Simulation summary

| compound | case | method | remark | initial-state In 1s binding-energy shift (relative to its element's mean in the defect-free film) [eV] | initial-state In 1s binding-energy shift (relative to the same atom without the defect) [eV] |
|---|---|---|---|---|---|
| amorphous InGaZnO4 | In atom (bonded to 5 O; 3.52 Å from the defect) at an O vacancy holding one H (charge +1; as H on metal; the missing O was bonded to 1 In, 1 Ga and 1 Zn; nearest metals In at 1.9 Å, Ga at 2.3 Å, Zn at 2.4 Å, In at 2.8 Å and In at 3.4 Å) | r2SCAN meta-GGA | not checked against measurements; a learned potential made the glass; without the cell's charged background, about 0.2 eV higher per unit of positive charge; with the core hole its sign may differ | 0.21 | 0.05 |